CaAuCu (#44); DFT-HSE06; formation energy: -0.5 eV per atom
Hf₂PdPt₅ (#139); DFT-PBEsol; formation energy: -1.1 eV per atom
ordered CdAs₁.₅P₀.₅ (#5); PET-MAD-S 1.6 (machine-learned potential); formation energy: -0.1 eV per atom
BaSr₃Sn₄O₁₂ (#123); WC (remark: doubtful: it includes the strain energy of another functional's geometry); formation energy: -2.3 eV per atom
RbNaZn₂P₂ (#164); DFT-PBEsol; formation energy: -0.4 eV per atom
BeCdSe₂ (#26); DFT-PBEsol; formation energy: -0.6 eV per atom
Sr4As2BrI (R-3m); r2SCAN+SOC; formation energy: -1.8 eV per atom
PdSe5 (P2/m); SCAN (remark: doubtful: it includes the strain energy of another functional's geometry); formation energy: -0.1 eV per atom
Cd₂Mg₃SSe₄ (#160); DFT-r2SCAN; formation energy: -1.2 eV per atom
In6GaP4As3 (R3m); DFT-r2SCAN; formation energy: -0.4 eV per atom
TiTaCu2 (P2/m); DFT-PBEsol; formation energy: 0.2 eV per atom
Ca₃In₂Ga (#65); rev-vdW-DF2; formation energy: -0.5 eV per atom
SrCaZr2O6 (Pmc21); SOGGA11 (remark: doubtful: it includes the strain energy of another functional's geometry); formation energy: -2.9 eV per atom
Ni₂Si (dinickel silicide) (#189); DFT-PBEsol; formation energy: -0.6 eV per atom; vs experiment: Ni2Si (Pnma): formation enthalpy -140.7 kJ/mol (298 K)
PbSnSSe (#166); DFT-r2SCAN; formation energy: -0.5 eV per atom
MgZn₂CdS₂Se₂ (#6); DFT-PBEsol; formation energy: -0.8 eV per atom
Sc₃GaN (#221); DFT-PBEsol; formation energy: -1.3 eV per atom
Pb₃MgSe₂Te₂ (#160); PET-MAD-S 1.6 (machine-learned potential); formation energy: -0.7 eV per atom
Ti₂NbAl₅ (#25); DFT-PBEsol; formation energy: -0.4 eV per atom
Cu₂InAlSe₃S (#1); rSCAN (remark: doubtful: it includes the strain energy of another functional's geometry); formation energy: -0.7 eV per atom
AlYZn₄ (#191); DFT-r2SCAN; formation energy: -0.3 eV per atom
SrPbO₂ (#59); DFT-PBEsol; formation energy: -1.9 eV per atom
Ba2GeTe4 (P21/m); rSCAN (remark: doubtful: it includes the strain energy of another functional's geometry); formation energy: -1.2 eV per atom
KAg₂PSe₄ (#121); r2SCAN+D4; formation energy: -0.5 eV per atom
Ta₂Au₂In (#139); DFT-HSE06; formation energy: 0.0 eV per atom
YScGa (#129); DFT (LDA); formation energy: -0.5 eV per atom
LiScAuIn (#216); DFT (LDA); formation energy: -0.7 eV per atom
Na₂ZnSiSe₂S₂ (#5); MACE-MPA-0 (machine-learned potential); formation energy: -0.9 eV per atom
Ni₄CdSb (#12); optB86b-vdW (remark: doubtful: it includes the strain energy of another functional's geometry); formation energy: 0.0 eV per atom
ordered BeSe₀.₄Te₀.₆ (#119); DFT-HSE06; formation energy: -0.6 eV per atom
Fe₃GaAl₂ (#123); DFT (LDA); formation energy: -0.4 eV per atom
CuBiTiS₄ (#74); DFT-HSE06; formation energy: -0.8 eV per atom